Calculated properties

BaAu2SnSe2S2 (space group C2, #5) by HSE06 -> formation energy from the elements -0.83 eV per atom
La2IrAg (space group R-3m, #166) by HSE06 (remark: doubtful: it includes the strain energy of another functional's geometry) -> formation energy from the elements -0.55 eV per atom
alpha-Ga2O3 (space group R-3c) by PBEsol -> formation energy from the elements -1.96 eV per atom; vs lab value: Ga2O3 (monoclinic, C2/m): formation enthalpy = -1089.1 kJ/mol, or -2.2576 eV/atom (298 K)
CaBi (space group P4/mmm, #123) by HSE06 (remark: doubtful: it includes the strain energy of another functional's geometry) -> formation energy from the elements -0.79 eV per atom
Sr2As3P3 (space group Cm) by LDA -> formation energy from the elements -0.64 eV per atom
Hf3ZnO (space group Cmcm, #63) by MACE-MPA-0 (machine-learned potential) -> formation energy from the elements -1.18 eV per atom
Zn5Cd3S2Se4Te2 (space group Cm, #8) by PBEsol -> formation energy from the elements -0.54 eV per atom
TaAgPt3 (space group Cm) by SevenNet-0 (machine-learned potential) -> formation energy from the elements -0.43 eV per atom
Ca6Pt5Ag (space group Cmmm, #65) by PET-OMat-S (machine-learned potential) -> formation energy from the elements -0.79 eV per atom
La2Au4Ag3 (space group Fmmm) by HSE06 (remark: doubtful: it includes the strain energy of another functional's geometry) -> formation energy from the elements -0.51 eV per atom
SrRuRhSi2 (space group I-4m2, #119) by PET-MAD-S 1.6 (machine-learned potential) -> formation energy from the elements -0.88 eV per atom
Ti2Ru3Sb2 (space group R3m, #160) by N12 (remark: doubtful: it includes the strain energy of another functional's geometry) -> formation energy from the elements -0.65 eV per atom
Ti5GaSb2 (space group I4/mcm) by PBEsol -> formation energy from the elements -0.62 eV per atom
Ni3Sb (space group I4/mmm, #139) by r2SCAN -> formation energy from the elements -0.11 eV per atom; vs lab value: Ni3Sb (δ, Pmmn): formation enthalpy = -75.3 kJ/mol
InAlPSb (space group P3m1, #156) by LDA (remark: doubtful: it includes the strain energy of another functional's geometry) -> formation energy from the elements -0.16 eV per atom
YScSb (space group P4/nmm, #129) by r2SCAN+SOC -> formation energy from the elements -1.03 eV per atom